Computed values

ordered MgBe₄Se₄.₂₅S₀.₇₅ (P-4m2), (102) surface by r2SCAN+rVV10 -> γ_surf 0.82 J/m²